Computed values

- monoclinic hafnium(IV) oxide, Co<sub>Hf</sub> center, charge +1, spin 1, about C1 symmetry, nucleus: O with 1 Co at 1.89 Å and 3 Hf at 2.18 to 2.30 Å, 1.89 Å from the atom with the most spin: PBEsol on HSE06 geometries (remark: a lower, rearranged state exists; the ground state is unsure; another electronic state than HSE06's) isotropic hyperfine parameter a for ¹⁷O -0.57 MHz, ¹⁷O anisotropic hfi parameter (A∥ − a)/2 3.52 MHz, nuclear quadrupole coupling constant of ¹⁷O -5.22 MHz, spin density integrated over the atom's Voronoi cell 0.036 electrons
- α-quartz silicon(IV) oxide [P3<sub>2</sub>21], Hf<sub>Si</sub>-H<sub>i</sub> pair, charge 0, spin 1/2, about C1 symmetry, nucleus: O with 2 Si at 1.61 Å, 2.46 Å from the atom with the most spin: DFT-HSE06 (remark: this charge is never the stable one) isotropic hyperfine parameter a for ¹⁷O -16.0 MHz, ¹⁷O anisotropic hfi parameter (A∥ − a)/2 -2.83 MHz, nuclear quadrupole coupling constant of ¹⁷O -5.39 MHz, EFG asymmetry parameter η 0.22, spin density integrated over the atom's Voronoi cell 0.015 electrons, l = 0 projected spin population in the atom's PAW sphere 0.002 electrons